Computed values

At the r²SCAN level, Hf2TiC2 (Pmmn) shows a 5d-projected electron count per Hf site in the occupied bands of 2.9, a 3d-projected electron count per Ti site in the occupied bands of 2.7, a band center ε_3d − EF of occupied Ti states of -1.73 eV, a 2p-projected electron count per C site in the occupied bands of 3.4 and a band center ε_2p − EF of occupied C states of -3.39 eV.
At the r²SCAN level, ZrNi15Ge4 (P4/mmm) shows a 4p-projected electron count per Ge site in the occupied bands of 3.0 and a band center ε_4p − EF of occupied Ge states of -4.95 eV.